Calculated properties

PBE0-D3(BJ)//ωB97X-D3(BJ) predicts that the gas-phase dissociative ionization e⁻ + Ga(allyl)Me2 → GaMe2 + allyl⁺ + 2 e⁻ (remark: not checked against measurements) has a thermochemical threshold at 0 K of 10.62 eV.
PBE0-D3(BJ)//ωB97X-D3(BJ) predicts that the gas-phase dissociative ionization e⁻ + MnCl3 → MnCl2 + Cl⁺ + 2 e⁻ (remark: not checked against measurements) has a thermochemical threshold at 0 K of 14.71 eV.